Computed values

Task: estimate the PBEsol result for Ti$_2$PtNiCu$_2$Al$_2$ in P$\bar{4}$m2, tetragonal (remark: doubtful: the average over energy may be far from the value at the Fermi level itself, and can even change the other way).
Answer: average DOS within approximately ±0.2 eV of the Fermi level 0.466 states/eV per atom

Task: estimate the vdW-DF2 result for Ti2SiGe in P2/m.
Answer: average DOS within approximately ±0.2 eV of the Fermi level 0.592 states/eV per atom

Task: estimate the PBEsol result for Eu2Cu2SiGe in P-6m2 (on the lattice of Ca2Cu2SiGe).
Answer: average DOS within approximately ±0.2 eV of the Fermi level 2.065 states/eV per atom, spin polarization ratio near the Fermi energy 70.43 % and largest local spin magnetic moment μ$_{spin}$ 6.583 μB

Q: What does SCAN give for SrNiZnAl$_2$ in I4mm, tetragonal?
A: The average DOS within approximately ±0.2 eV of the Fermi level is 0.585 states/eV per atom.

Q: What does r²SCAN+rVV10 give for Cu$_2$AlSi$_2$ in P$\bar{3}$m1, trigonal?
A: The average DOS within approximately ±0.2 eV of the Fermi level is 0.332 states/eV per atom.

Task: estimate the optB88-vdW result for WNi4 in I4/m (+2% uniaxial strain along [100]).
Answer: average DOS within approximately ±0.2 eV of the Fermi level 0.896 states/eV per atom

Q: What does vdW-DF3-opt2 give for Hf2GaSb3 in P-4m2 (at 1.5 GPa)?
A: The average DOS within approximately ±0.2 eV of the Fermi level is 0.381 states/eV per atom.

Task: estimate the r²SCAN result for V$_3$Ir$_5$ in Amm2, orthorhombic.
Answer: average DOS within approximately ±0.2 eV of the Fermi level 0.739 states/eV per atom

Q: What does MS-PBEl give for NbPdGe in P$\bar{6}$2m, hexagonal?
A: The average DOS within approximately ±0.2 eV of the Fermi level is 0.811 states/eV per atom.

Q: What does HSE12s give for Cd$_2$InN in P6$_3$/mmc, hexagonal?
A: The average DOS within approximately ±0.2 eV of the Fermi level is 0.342 states/eV per atom.

Task: estimate the PBEsol result for Hf$_2$Ir in I4/mcm, tetragonal.
Answer: average DOS within approximately ±0.2 eV of the Fermi level 0.966 states/eV per atom, isotropically averaged Drude plasma energy 3.478 eV, intraband plasma energy for polarisation parallel to the basal plane 3.552 eV, intraband plasma energy for polarisation parallel to the c axis 3.324 eV, product of resistivity and electron mean free path, averaged over directions 14.31 10⁻¹⁶ Ω m² and in-plane ρλ product 14.30 10⁻¹⁶ Ω m²

Task: estimate the LDA result for Ta$_5$Mo in P$\bar{3}$m1, trigonal.
Answer: average DOS within approximately ±0.2 eV of the Fermi level 1.084 states/eV per atom

Q: What does PBEsol give for VFeRhPt in Pmmm, orthorhombic (uniaxial [001] strain of +0.5%) (remark: doubtful)?
A: The average DOS within approximately ±0.2 eV of the Fermi level is 0.571 states/eV per atom, the ⟨v$_F$⟩ is 3.571 10⁵ m/s, the spin polarization ratio near the Fermi energy is -51.47 %, the largest local spin magnetic moment μ$_{spin}$ is 2.513 μB, the energy difference ΔE with respect to the unstrained lattice is 0.256 meV/atom and the uniaxial stress (+ tensile, − compressive) is 1.240 GPa.

Task: estimate the LDA result for V$_2$AgPd$_5$ in I4/mmm, tetragonal (in the unit cell of V$_2$NiPd$_5$).
Answer: average DOS within approximately ±0.2 eV of the Fermi level 1.113 states/eV per atom, spin polarization ratio near the Fermi energy 94.19 % and largest local spin magnetic moment μ$_{spin}$ 1.519 μB

Q: What does LDA give for Ga$_4$N$_3$As in P3m1, trigonal?
A: The average DOS within approximately ±0.2 eV of the Fermi level is 0.114 states/eV per atom.

Q: What does LDA give for TiSnTe in P4/nmm?
A: The average DOS within approximately ±0.2 eV of the Fermi level is 0.396 states/eV per atom.